gaseous IrClBr, name: bromochloroiridium
functional: ωB97M-V//ωB97X-D3(BJ)
remark: a ground state's spin is unsure
cation relaxation energy (E_relaxed − E_neutral geometry): -0.02 eV

gaseous Sc(OMe), name: methoxoscandium
functional: ωB97M-V//ωB97X-D3(BJ)
remark: not a one-electron transition, so may not be a spectrum's first strong band
cation relaxation energy (E_relaxed − E_neutral geometry): -0.01 eV

gaseous Rh(allyl)(CO)3, name: (allyl)tricarbonylrhodium
functional: ωB97M-V//ωB97X-D3(BJ)
cation relaxation energy (E_relaxed − E_neutral geometry): -0.66 eV

gaseous AlHF2, name: difluorohydridoaluminium
functional: ωB97M-V//ωB97X-D3(BJ)
cation relaxation energy (E_relaxed − E_neutral geometry): -1.17 eV

gaseous CF3CH2I, name: 1,1,1-trifluoro-2-iodoethane
functional: ωB97M-V//ωB97X-D3(BJ)
cation relaxation energy (E_relaxed − E_neutral geometry): -0.06 eV

gaseous TaEt, name: ethyltantalum
functional: ωB97M-V//ωB97X-D3(BJ)
energy change of the cation on relaxation from the neutral geometry (with rearrangement): -0.21 eV
E(anion, optimized) − E(anion, neutral geometry): -0.07 eV

gaseous SiMe3(OH), name: hydroxytrimethylsilane
functional: ωB97M-V//ωB97X-D3(BJ)
cation relaxation energy (E_relaxed − E_neutral geometry): -0.81 eV

gaseous FeH(CO)2, name: dicarbonylhydridoiron
functional: ωB97M-V//ωB97X-D3(BJ)
remark: a ground state's spin is unsure; a structure keeps a stray imaginary mode
cation relaxation energy (E_relaxed − E_neutral geometry): -0.61 eV